First-principles data

DFT-r2SCAN predicts that a Ga atom (neighbours O at 1.83, 1.90 and 1.93 Å; H at 1.54 Å; nearest metal Zn at 2.82 Å; 1.54 Å from the defect) at an O vacancy holding one H (charge +1; as H on metal; the missing O was bonded to 1 In and 2 Ga; nearest metals Ga at 1.7 Å, In at 2.7 Å, Ga at 2.9 Å, Ga at 3.0 Å and Zn at 3.1 Å) in amorphous In-Ga-Zn-O (In:Ga:Zn = 1:2:1) (remark: such values missed their lab check; a learned potential made the glass) has a ⁷¹Ga quadrupole coupling C_Q (eQV_zz/h) of -32.7 MHz and a ηQ of 0.60. HSE06 on r²SCAN geometries gives a Ga atom (bonded to 5 O at 1.90 to 2.00 Å) in amorphous In-Ga-Zn-O (In:Ga:Zn = 2:1:2) (defect-free, quenched sample 6) (remark: such values missed their lab check; a learned potential made the glass) a ⁷¹Ga quadrupole coupling C_Q (eQV_zz/h) of 12.5 MHz. HSE06-D3(BJ)//r²SCAN+rVV10 gives the etch step (*O)2SiF2 + Cl(g) → (*O)SiClF2 + *O• (Cl• breaking the Si-O back bond, from the Si side; once the site has reacted with 1 HF) on α-cristobalite SiO2(101) with 4.9 F per nm² (1.63 nm² cell) (remark: not checked against measurements; without the halogen atom's spin-orbit coupling) a ΔE_ads before reaction (negative if bound) of -0.17 eV and a product energy with respect to the separated reactants of 0.94 eV. DFT-r2SCAN predicts that Cu3Sn [Pmmn] (D0a structure, axes b < c < a, in shear on (010) along [100], other stresses relaxed) has a change in volume when sheared to 1.4% strain of 0.0 %, a change in volume when sheared to 3.5% strain of 0.0 %, a change in volume when sheared to 7% strain of 0.1 %, a change in volume when sheared to 10.5% strain of 0.4 %, a change in volume when sheared to 14% strain of 0.6 % and a change in volume when sheared to 17.5% strain of 1.0 %. DFT-HSE06 gives In replacing Sn complexed with In replacing Sn in rutile tin dioxide [P42/mnm] (in its lowest form at each charge) (remark: the supercell may bias an open shell's anisotropy; not checked against measurements) a dE_f/dε for biaxial strain in the (001) plane, tension positive, q = 0 of -147 meV/%, a dE_f/dε for uniaxial stress ∥ [100] (ε > 0 in tension, q = 0, min. over orientations) of -34 meV/% and a strain sensitivity of the defect formation energy under [100] uniaxial tensile stress, signed maximum over orientations (q = 0) of -28 meV/%. DFT-r2SCAN gives boundary diffusion of Co in hcp Ru along the (10-13)[1-210] symmetric tilt boundary (remark: this method missed its lab check) an energy change on segregation from the lowest-energy site in bulk Ru (negative if energetically favourable) of -0.36 eV. DFT-HSE06 predicts that a Si dangling bond (backed by two Si and one Ge) with added F near the interface of HfO2/SiO2 on Si0.5Ge0.5(001) strained to Si (0.6 Å into the Si0.5Ge0.5 from interface 4, the lower (001) face of Si0.5Ge0.5 against SiO2) (remark: one site in one model; the site was built around H, so may be tight; a lower structure may be missing; not checked against measurements) has an E_bind(F) referenced to F interstitial 6.6 Å deep in Si0.5Ge0.5, EF at valence-band maximum of Si0.5Ge0.5, positive for binding of 2.46 eV, an energy gained by moving F from an interstitial site 6.6 Å into Si0.5Ge0.5 to the bound site, EF at the gap centre of Si0.5Ge0.5 of 2.69 eV and an Eb (positive = bound) vs. F_i at 6.6 Å depth in Si0.5Ge0.5, EF = E_CBM of Si0.5Ge0.5 of 1.95 eV. DFT-r2SCAN gives an H atom (neighbours Ga at 1.52 Å (which has 3 O); nearest O at 2.44 and 2.44 Å) at an O vacancy holding two H (charge 0; as two H on metals; the missing O was bonded to 3 Ga; nearest metals Ga at 1.9 Å, Ga at 2.2 Å, Ga at 2.6 Å, Ga at 2.7 Å and Ga at 2.9 Å) in amorphous Ga2O3 (a-Ga2O3) (remark: such values missed their lab check, which had only other elements; a learned potential made the glass) a ²H QCC (C_Q) of 0.093 MHz and a ηQ of 0.09.